Calculated properties

Within LAK on r²SCAN geometries, an O atom (bonded to 1 Ga and 3 Zn; 3.85 Å from the defect) at interstitial H (charge +1; as a hydroxyl; nearest metals Zn at 2.6 Å, In at 2.6 Å, In at 2.7 Å, Zn at 2.9 Å and Zn at 3.1 Å) in InGaZnO4 (amorphous, low density, 5.24 g/cm³) (remark: such values missed their lab check; a learned potential made the glass) is found to have a quadrupole coupling C_Q of ¹⁷O of 2.32 MHz.
The reaction O-[C5H15N2Si]* + MoO2Cl2 → O-MoOCl2(O[C5H15N2Si])* at a full inhibitor layer of tris(dimethylamino)(methyl)silane (bound by SiMe(NMe2)3 + H* → SiC5H15N2* + C2H7N; 1.4 per nm²), less one molecule per cell, on a-SiO2 with an OH site density of 4.1 sites/nm² (1.45 nm² periodic slab, gas held at 10 Pa) was studied in transition-state theory on rev-vdW-DF2//r²SCAN+rVV10 (remark: not checked against measurements; one patch of a glass that a learned potential made; the slab has a lower form; with estimated vibrations), where its log10 of the rate constant of the reaction from the adsorbed state in s⁻¹ (400 °C) equals -3.3.